Within MACE-MPA-0 (machine-learned potential), TaWCN (R3m) (remark: without LO-TO splitting) is found to have a highest-frequency Γ mode without LO–TO splitting of 496 cm⁻¹.
titanium zirconium tungsten silicide (TiZr2WSi4) (Pmm2) was studied in MACE-MPA-0 (machine-learned potential) (remark: without LO-TO splitting), where its highest-frequency Γ mode without LO–TO splitting equals 343 cm⁻¹.